Calculated properties

At the DD-r2SCAN level, an O monovacancy in m-HfO<sub>2</sub> (O site surrounded by 4 Hf atoms averaging 2.20 Å away, m<sub>tot</sub>(q = -1) = 1 μB, m<sub>tot</sub>(q = -2) = 2 μB) (remark: the spin is unsure) shows a (1-/2-) double acceptor level above the valence band of 6.16 eV and a (1-/2-) double acceptor level below the conduction band of 0.42 eV.

At the dielectric-dependent range-separated hybrid r2SCAN level, substitutional Zr on the Mo site next to Se vacancy in freestanding 2H-MoSe<sub>2</sub> monolayer (remark: such values missed their lab check) shows a (1-/2-) double acceptor level above the valence band of 1.80 eV, a (1-/2-) double acceptor level below the conduction band of 0.64 eV and an ε(-1/-2) − E<sub>vac</sub> of -4.19 eV.

According to G0W0@r2SCAN + r2SCAN relaxation energies, Ir substituting for Zn in ZnO (remark: spin-orbit coupling matters here, and is left out; less sure for a partly filled d or f shell; an unsure finite-size correction; the host's gap may be too narrow; not converged with the cell's size; not checked against measurements) has a (3+/2+) triple donor level above the valence band of 0.77 eV.

According to r2SCAN+rVV10 with HSE06 band edges, Ga substituting for Mo in molybdenite (MoS<sub>2</sub>) (No. 194) (remark: this method missed its lab check) has an acceptor ionization energy (0/1-) of 0.48 eV and a (0/1-) acceptor level below the conduction band of 1.00 eV.

According to G0W0@r2SCAN + r2SCAN relaxation energies, a Ti interstitial defect in MgO (remark: a lower state may be missing; less sure for a partly filled d or f shell; an unsure finite-size correction; the host's gap may be too narrow; not converged with the cell's size; not checked against measurements) has a (3+/2+) triple donor level above the valence band of 5.10 eV.

At the r2SCAN with HSE06 band edges level, a Mn interstitial defect in beta-Ga<sub>2</sub>O<sub>3</sub> (remark: a lower state may be missing; less sure for a partly filled d or f shell; an unsure finite-size correction; the host's gap may be too narrow) shows a (4+/2+) transition level above the valence band of 1.88 eV and a (4+/2+) transition level below the conduction band of 2.32 eV.

At the r2SCAN+rVV10 with spin–orbit coupling level, an adatom of Al on free-standing monolayer 1T-ZrS2 (remark: such values missed their lab check) shows a (2+/1+) double donor level above the valence band of 0.82 eV, a (2+/1+) double donor level below the conduction band of 0.67 eV and an ε(+2/+1) − E<sub>vac</sub> of -5.93 eV.

At the DFT-r2SCAN level, Os substituting for Zr in monoclinic ZrO<sub>2</sub> (minimum-energy configuration at every charge state) (remark: not checked against measurements) shows an acceptor ionization energy (0/1-) of 2.88 eV, a pressure coefficient of the (0/-1) transition level relative to the valence band maximum of 12 meV/GPa and a d(E<sub>C</sub> − E<sub>T</sub>)/dp, 0/-1 level of -11 meV/GPa.

At the HSE06 + a hydrogenic model with r2SCAN's band mass level, La substituting for Sn in α-SnO (No. 129) (remark: an unsure finite-size correction; less sure for a partly filled d or f shell; this method missed its lab check) shows a (1+/0) donor level above the valence band of 0.33 eV and a donor ionization energy (1+/0) of 0.01 eV.

At the DD-r2SCAN level, Ir substituting for Si in low quartz (SiO<sub>2</sub>) (total magnetic moment 0 μB for q = +1 and 1 μB for q = 0, metastable configuration at q = 0) shows a (1+/0) donor level above the valence band of 3.80 eV and a donor ionization energy (1+/0) of 6.78 eV.

According to DFT-r2SCAN, the O-site N dopant in amorphous InGaZnO (In/Ga/Zn = 1/1/4) (O site originally coordinated by two Zn at 1.97 and 1.97 Å and two In at 2.08 and 2.48 Å) (remark: a learned potential made the glass; not checked against measurements, and a related check on crystals missed; one site in one model) has a (1+/1-) transition level above the valence band of 0.68 eV.

According to r2SCAN with HSE06 band edges, C substituting for F in tetragonal MgF<sub>2</sub> (remark: the host's gap may be too narrow) has a (2+/1+) double donor level above the valence band of 3.96 eV, a (2+/1+) double donor level below the conduction band of 5.51 eV, a (1+/0) donor level above the valence band of 4.22 eV, a donor ionization energy (1+/0) of 5.25 eV, an acceptor ionization energy (0/1-) of 7.24 eV and a (0/1-) acceptor level below the conduction band of 2.23 eV.

According to r2SCAN with HSE06 band edges, a Zn interstitial defect in C-type Sc<sub>2</sub>O<sub>3</sub> (remark: a lower state may be missing; the host's gap may be too narrow) has a (2+/0) transition level above the valence band of 4.38 eV, a (2+/0) transition level below the conduction band of 1.31 eV, a (0/2-) transition level above the valence band of 5.18 eV and a (0/2-) transition level below the conduction band of 0.51 eV.

According to DFT-r2SCAN, a P monovacancy in InP (spin-polarized, total moment 1 μB at charge state 0 and 0 μB at charge state -1) (remark: one charge is never the lowest (negative U); this method missed its lab check) has an acceptor ionization energy (0/1-) of 0.69 eV and a (0/1-) acceptor level below the conduction band of 0.34 eV.

At the r2SCAN+rVV10 with HSE06 band edges + a hydrogenic model with r2SCAN's band mass level, a H interstitial defect in InSb (remark: an unsure finite-size correction; spin-orbit coupling matters here, and is left out; this method missed its lab check) shows a (1+/0) donor level above the valence band of 0.36 eV and a donor ionization energy (1+/0) of 0.00 eV.

At the DFT-r2SCAN level, C on N's site in beta-Si3N4 (P63/m) (in its lowest form at each charge) (remark: its two charges lie on unlike sites or axes; not checked against measurements) shows an acceptor ionization energy (0/1-) of 1.50 eV, a pressure coefficient of the (0/-1) transition level relative to the valence band maximum of -2 meV/GPa and a d(E<sub>C</sub> − E<sub>T</sub>)/dp, 0/-1 level of 17 meV/GPa.